Calculations on Ba2Pd2Ag [C2/c] with PBEsol yield a density ρ of 7.745 g/cc, a mean nearest-neighbour distance of 2.919 Å, an a of 10.02 Å, a b-axis length of 5.965 Å, a cell parameter along the c axis of 8.804 Å and an interaxial angle β in the conventional cell of 103.9 deg. Experimentally, unstrained Pt (native platinum, Fm-3m) has a density of 21.5 g/cm³. Calculations on Pt (platinum) (uniaxial strain ε = -1.2% along [001]) with r2SCAN yield a density ρ of 21.15 g/cc, a mean nearest-neighbour distance of 2.780 Å, a shortest center-to-vertex distance in the Pt coordination polyhedron of 2.780 Å, a d_max from Pt to its first coordination shell of 2.804 Å and a mean ε_trans of 0.535 %. With r2SCAN+rVV10, we obtain for SnZrSe3Te [Pm] a density ρ of 5.652 g/cc, a mean nearest-neighbour distance of 2.705 Å, an a of 6.489 Å, a b-axis length of 3.785 Å, a cell parameter along the c axis of 6.875 Å and an interaxial angle β in the conventional cell of 91.19 deg. When Mn2N (phase not stated) is measured, the density is 6.572 g/cm³ (X-ray density). With r2SCAN, we obtain for Mn₂N (dimanganese nitride) [P4₂/mnm] a density ρ of 6.462 g/cc, a mean nearest-neighbour distance of 1.967 Å, an a of 4.712 Å, a cell parameter along the c axis of 2.867 Å and a mean distance d_avg of the 3 nearest atoms from the Mn site of 1.973 Å. With PBEsol, we obtain for In₄GaPSb₄ [Imm2] a density ρ of 5.553 g/cc, a mean nearest-neighbour distance of 2.700 Å, an a of 4.456 Å, a b-axis length of 4.457 Å, a cell parameter along the c axis of 31.53 Å and a mean distance d_avg of the 4 nearest atoms from the P site of 2.611 Å. Calculations on V2ZrCo3 [P4/mmm] with PBEsol yield a density ρ of 8.007 g/cc, a mean nearest-neighbour distance of 2.467 Å, an a of 2.866 Å, a cell parameter along the c axis of 9.337 Å and a mean distance d_avg of the 8 nearest atoms from the V site of 2.430 Å. Calculations on Y2PdMn3Ga4 [P-4m2] with r2SCAN yield a density ρ of 6.493 g/cc, a mean nearest-neighbour distance of 2.632 Å, an a of 4.177 Å, a cell parameter along the c axis of 10.67 Å and a mean distance between the Mn site and its first-shell neighbors of 2.520 Å. With PBEsol, we obtain for Cd₃BeSSe₃ [P3m1] a density ρ of 5.198 g/cc, a mean nearest-neighbour distance of 2.459 Å, an a of 4.067 Å, a cell parameter along the c axis of 13.72 Å and a mean distance d_avg of the 4 nearest atoms from the Be site of 2.354 Å. With r2SCAN, we obtain for ZnInPTe [R3m] a density ρ of 5.195 g/cc, a mean nearest-neighbour distance of 2.471 Å, an a of 4.239 Å, a cell parameter along the c axis of 20.88 Å and a mean distance d_avg of the 4 nearest atoms from the P site of 2.507 Å. With r2SCAN, we obtain for Nb₂PtLi₃ [Pmm2] a density ρ of 6.918 g/cc, a mean nearest-neighbour distance of 2.632 Å, an a of 2.687 Å, a b-axis length of 4.209 Å, a cell parameter along the c axis of 8.527 Å and a mean distance d_avg of the 12 nearest atoms from the Li site of 2.850 Å. With HSE06, we obtain for BaMgAg2Nb2O8 [P-3] a density ρ of 5.554 g/cc, a mean nearest-neighbour distance of 2.002 Å, an a of 5.692 Å, a cell parameter along the c axis of 7.365 Å and a mean distance d_avg of the 4 nearest atoms from the Nb site of 1.843 Å. With rVV10, we obtain for ZrVS₄ [P3̄m1] a density ρ of 3.650 g/cc, a mean nearest-neighbour distance of 2.497 Å, an a of 3.529 Å, a cell parameter along the c axis of 11.41 Å and a mean distance d_avg of the 6 nearest atoms from the Zr site of 2.555 Å. With r2SCAN+D3(BJ), we obtain for Mo₃PtS₇Te [Pm] a density ρ of 5.831 g/cc, a mean nearest-neighbour distance of 2.402 Å, an a of 5.652 Å, a b-axis length of 3.316 Å, a cell parameter along the c axis of 12.76 Å and an interaxial angle β in the conventional cell of 95.91 deg. With r2SCAN+D3(BJ), we obtain for C₁₀H₈P₃O₆V [C2] a density ρ of 1.882 g/cc, a mean nearest-neighbour distance of 1.246 Å, an a of 10.24 Å, a b-axis length of 11.47 Å, a cell parameter along the c axis of 6.859 Å and an interaxial angle β in the conventional cell of 126.3 deg. Calculations on C8H26B2N4 [P-1] with HSE06+D3 yield a density ρ of 1.120 g/cc, a mean nearest-neighbour distance of 1.139 Å, an a of 5.952 Å, a b-axis length of 6.525 Å, a cell parameter along the c axis of 8.211 Å and a mean distance between the B site and its first-shell neighbors of 1.211 Å. Experimentally, ZnTe (cubic, F-43m) has a density of 5.72 g/cm³ (298 K). With r2SCAN, we obtain for rock-salt ZnTe [Fm-3m] a density ρ of 6.821 g/cc, a mean nearest-neighbour distance of 2.864 Å, an a of 5.728 Å and a mean distance d_avg of the 6 nearest atoms from the Zn site of 2.864 Å.